Computed values

K2Cu3Se4O12 [P-1], P substituting for O (site 5 of 6), 1 in 24
functional: r²SCAN
lattice constant a: 5.431 Å
lattice constant b: 7.708 Å
lattice constant c: 8.509 Å
mean distance from the doped site to its nearest neighbour: 2.141 Å
change in volume per atom: 6.396 %

GeSi<sub>3</sub>C<sub>3</sub>Sn [No. 6]
functional: r²SCAN
lattice constant a: 5.662 Å
lattice constant b: 3.351 Å
lattice constant c: 5.884 Å

Ba<sub>4</sub>BiSe<sub>2</sub> [No. 141], sulfur incorporated on the selenium sublattice (S<sub>Se</sub>), 1 in 8
functional: r²SCAN
lattice constant a: 10.65 Å
lattice constant c: 10.45 Å
mean distance from the doped site to its 6 nearest neighbours: 3.222 Å
change in volume per atom: -0.707 %

AgAlO2 [Pna21], In substituting for Al, 1 in 8
functional: HSE
lattice constant a: 5.527 Å
lattice constant b: 7.023 Å
lattice constant c: 5.463 Å
mean distance from the doped site to its 4 nearest neighbours: 2.027 Å
change in volume per atom: 3.160 %